First-principles data

According to LC-ωPBE-D3(BJ)/SMD//B3LYP-D4, Si-Cl bond breaking in SiCl2(OH)-Cl (etch species: OH⁻, solvent: water) (associative pathway, 3 additional explicit waters, etchant concentration 1 mol/L) (remark: this method missed its lab check) has a Gibbs energy barrier at 25 °C (largest rise from the reactants or any minimum reached first) of 74.6 kJ/mol and a log10 of the Eyring rate per bond in s⁻¹ (25 °C, 1 mol/L of etchant) of -0.3.